Computed values

formula & space group & system & theory & result \\
\hline
RuNiCuAl & P4mm & - & GGA-PBEsol & D$_{calc}$ 8.555 g/cc; average nearest-neighbour interatomic distance 2.479 Å; unit-cell parameter a 2.760 Å; unit-cell edge length c 6.380 Å; mean distance d$_{avg}$ of the 14 nearest atoms from the Ru site 2.713 Å \\
γ''-FeN & - & +2.4% biaxial strain in the (001) plane & GGA-PBEsol & D$_{calc}$ 6.237 g/cc; average nearest-neighbour interatomic distance 1.822 Å; minimum first-shell distance around Fe 1.822 Å; longest Fe–neighbour distance in the first coordination sphere 1.822 Å; out-of-plane strain ε$_{⊥}$ for the (001) orientation -3.370 % \\